Calculated properties

When KIrS2 [R-3m] is calculated with HSE06, the theoretical E$_{gap}$ is 2.33 eV.

When AmBaCuS$_{3}$ [Cmcm, No. 63] is calculated with r2SCAN, the barium 5p occupation number per atom is 6.0, the DOS-weighted average of E − E$_{F}$ over occupied Ba 5p states is -13.20 eV, the copper 3d occupation number per atom is 9.7, the DOS-weighted average of E − E$_{F}$ over occupied Cu 3d states is -2.28 eV, the americium 6d occupation number per atom is 2.1 and the americium 5f occupation number per atom is 6.4.